With GGA-PBE, we obtain for an α-quartz germania(0001) slab (9.6 Å film) a surface energy per unit area of 0.50 J m-2.

With PBE+D3, we obtain for a Mg4CdO5(010) slab (space group Immm) (4.4 Å film) (remark: doubtful: it includes the strain energy of another functional's geometry) a surface energy per unit area of 1.16 J m-2.

Calculations on a WTiC2(10-10) slab (space group R-3m) (3.5 Å film) with MACE-MPA-0 (machine-learned potential) yield a surface energy per unit area of 2.62 J m-2.

Calculations on an YInN2(110) slab (space group P4/mmm) (9.5 Å film) with r²SCAN yield a surface energy per unit area of 0.96 J m-2.

With revPBE, we obtain for the (101) surface of BaZn2P2 (space group I4/mmm) (7.6 Å film) (remark: doubtful: it includes the strain energy of another functional's geometry) a surface energy per unit area of 0.48 J m-2.

Calculations on a CoFe(110) slab (space group Pm-3m) (3.9 Å film) with revPBE (remark: doubtful: it includes the strain energy of another functional's geometry) yield a surface energy per unit area of 2.72 J m-2.

Calculations on a FeBC(10-10) slab (space group P63mc) (7.1 Å film) with DFT-LDA (remark: doubtful: it includes the strain energy of another functional's geometry) yield a surface energy per unit area of 2.54 J m-2.

Calculations on a LiAgTa2Te6(010) slab (space group C2/m) (5.5 Å film) with PET-OMAD-S (machine-learned potential) yield a surface energy per unit area of 0.81 J m-2.

With GGA-PBEsol, we obtain for a CoCu(11-20) slab (space group R-3m) (7.4 Å film) a surface energy per unit area of 2.33 J m-2.

Calculations on a fluorite-type cobalt disilicide(111) slab (space group Fm-3m) (12.4 Å film) with GGA-PBE yield a surface energy per unit area of 1.48 J m-2.

Calculations on a LiCdO2(11-20) slab (space group R-3m) (4.8 Å film) with MACE-MPA-0 (machine-learned potential) yield a surface energy per unit area of 0.81 J m-2.

Calculations on a RuNiSi4(101) slab (space group P4/mmm) (12.8 Å film) with GGA-PBE yield a surface energy per unit area of 0.98 J m-2.

With PET-OMat-S (machine-learned potential), we obtain for a TiSiGe(110) slab (space group F222) (6.4 Å film) a surface energy per unit area of 1.47 J m-2.

With PBE+D3+U, we obtain for a Mg3Zn2O5(110) slab (space group I4/mmm) (8.6 Å film) (remark: doubtful: it includes the strain energy of another functional's geometry) a surface energy per unit area of 1.25 J m-2.

Calculations on a Ni2GeSi(110) slab (space group Pmm2) (6.8 Å film) with MACE-MPA-0 (machine-learned potential) yield a surface energy per unit area of 0.83 J m-2.

With SevenNet-l3i5 (machine-learned potential), we obtain for a Cd4SSe3(010) slab (space group Cm) (4.3 Å film) a surface energy per unit area of 0.21 J m-2.

With r²SCAN, we obtain for a Co2ZrSi2(100) slab (space group I4/mmm) (5.6 Å film) (remark: doubtful: it includes the strain energy of another functional's geometry) a surface energy per unit area of 2.80 J m-2.

With GGA-PBEsol, we obtain for a half-Heusler ScPdSb(110) slab (8.9 Å film) a surface energy per unit area of 1.39 J m-2.

With PET-OMAD-S (machine-learned potential), we obtain for a Nb3Te4(0001) slab (space group P63/m) (7.3 Å film) a surface energy per unit area of 0.88 J m-2.

With GGA-PBEsol, we obtain for an AgCuGa2O4(11-20) slab (space group P-6m2) (4.5 Å film) a surface energy per unit area of 1.12 J m-2.

With PET-MAD-S 1.6 (machine-learned potential), we obtain for an AuSn4(110) slab (space group Ccce) (5.7 Å film) a surface energy per unit area of 0.32 J m-2.

Calculations on a NbVO4(110) slab (space group I41md) (9.4 Å film) with r²SCAN (remark: doubtful: it includes the strain energy of another functional's geometry) yield a surface energy per unit area of 1.14 J m-2.

Calculations on a Na6SbBi(11-20) slab (space group P-6m2) (8.0 Å film) with PET-MAD-S 1.6+D3(BJ) (machine-learned potential) yield a surface energy per unit area of 0.54 J m-2.

With revPBE, we obtain for a silver gallium oxide(11-20) slab (space group P3m1) (9.6 Å film) (remark: doubtful: it includes the strain energy of another functional's geometry) a surface energy per unit area of -0.15 J m-2.

With r²SCAN, we obtain for a Nb2CN(100) slab (space group Imm2) (7.4 Å film) a surface energy per unit area of 2.87 J m-2.

Calculations on a vacancy-ordered double perovskite rubidium hexachloropalladate(111) slab (5.7 Å film) with GGA-PBEsol yield a surface energy per unit area of 0.08 J m-2.

Calculations on a GeSiO4(100) slab (space group P-421m) (6.5 Å film) with DFT-LDA (remark: doubtful: it includes the strain energy of another functional's geometry) yield a surface energy per unit area of 1.60 J m-2.

With r²SCAN+SOC, we obtain for the (100) surface of LaPd2As2 (space group I4/mmm) (6.4 Å film) (remark: doubtful: it includes the strain energy of another functional's geometry) a surface energy per unit area of 1.14 J m-2.

With GGA-PBE, we obtain for a Co2FeAl(110) slab (space group P4/mmm) (6.1 Å film) a surface energy per unit area of 2.17 J m-2.

Calculations on the (111) surface of Au (space group Fm-3m) (11.8 Å film) with GGA-PBEsol yield a surface energy per unit area of 1.01 J m-2. As measured, Au (Fm-3m) has a mean surface energy of 1.39 J/m² (at melting point).

Calculations on a TiNbInC(11-20) slab (space group P-6m2) (7.9 Å film) with GGA-PBE yield a surface energy per unit area of 2.15 J m-2.

With WC, we obtain for a wurtzite mercury sulfide(10-10) slab (space group P63mc) (14.4 Å film) a surface energy per unit area of 0.28 J m-2.